First-principles data

monteponite (cadmium monoxide) by DFT (PBEsol) → highest phonon frequency at q = 0 for the cell used in the calculation 431.6 cm⁻¹